Calculated properties

(11-20)-oriented Ag1 Ba1 Ga1 Mg1 surface (R3m), 9.4 Å film | DFT-r2SCAN | mean density of states in a window of roughly ±0.2 eV centred on EF 0.408 states/eV per atom
Al1 Cu6 Ti3 (Amm2) | PET-OMat-S (machine-learned potential) | ΔHf -0.15 eV/atom